DFT results

According to vdW-DF-cx, D03 Fe3Ga in Fm-3m (spins ferromagnetic) has a net magnetic moment of 1.48 μB/atom.

According to PBE+U, NiV₃O₆F₂ in Amm2 has a net magnetic moment of 0.42 μB/atom.

At the PBE level, PdFe₃ in C2/m (at the lattice parameters of MnFe₃) shows a net magnetic moment of 0.00 μB/atom.

According to SCAN, MnFe2Pt in P3m1 has a net magnetic moment of 2.43 μB/atom.

According to PBEsol, Ca₂RuO₄ in Cmce has a net magnetic moment of 0.17 μB/atom.

At the LDA level, FeO in Fm-3m (+2% biaxial strain in the (001) plane) shows a net magnetic moment of 1.89 μB/atom.

According to PBE+U, Rb₃Fe₂O₄ in Fdd2 has a net magnetic moment of 1.00 μB/atom.

At the PBE level, Co₃Ag in P-6m2 (at the lattice parameters of Co₃Pd) shows a net magnetic moment of 1.17 μB/atom.

At the LDA level, MnFeCo3Ni3 in R-3m shows a net magnetic moment of 1.24 μB/atom.

According to MS2, HFeO2 in P-1 (at 6 GPa) has a net magnetic moment of 0.00 μB/atom.

At the PBE level, fcc Co shows a net magnetic moment of 1.68 μB/atom. In experiments on it, the saturation moment per atom is 1.7 μB (close-packed cubic).

According to PBEsol, CoFe in Pmm2 has a net magnetic moment of 2.17 μB/atom. Measurements on CoFe (ordered CsCl type, Pm-3m) find a saturation moment per atom of 2.5 μB (298 K, atomically ordered, approximate value).

At the r2SCAN level, MoVS₄ in P-6m2 ((0001) plane strained biaxially by +1.5%) shows a net magnetic moment of 0.16 μB/atom.

At the PBE level, La2CoZrO6 in P4/mmm shows a net magnetic moment of 0.10 μB/atom.

According to PBEsol, a 2D sheet of NiSe has a net magnetic moment of 0.41 μB/atom.

According to PBE, VNbO₄ in Pmma has a net magnetic moment of 0.27 μB/atom.

According to LDA, WHfV₂O₈ in Cmmm (at the lattice parameters of WTiV₂O₈) has a net magnetic moment of 0.21 μB/atom.

At the LDA level, MnCoPdNi in Pmm2 ((010) plane strained biaxially by -1%) shows a net magnetic moment of 1.41 μB/atom.

At the optB88-vdW level, CoCu in P-6m2 shows a net magnetic moment of 0.75 μB/atom.

According to RPBE, HfVO₄ in Pc (FM spin arrangement) has a net magnetic moment of 0.17 μB/atom.

According to PBE, Tl₂Pb₂FeO₆ in I4/mmm has a net magnetic moment of 0.32 μB/atom.

According to PBE+D3(BJ), TiVI₆ in P-31m (uniaxial ε_[0001] = +1%, ε⊥ = 0) has a net magnetic moment of 0.33 μB/atom.

At the r2SCAN level, CoNi₃Mn₄O₁₂ in C2/m shows a net magnetic moment of 0.15 μB/atom.

According to PBE, a 2D sheet of NiClI has a net magnetic moment of 0.66 μB/atom.